Computed values

crystal	space group	case	functional	result
GeSi7	R3	-	PBEsol	density of states within about 0.2 eV of the Fermi energy 0.150 states/eV per atom
monoclinic AcNa2S4Y	P2/m, #10	under 6 GPa pressure	M06-SX	calculated band gap Eg 3.34 eV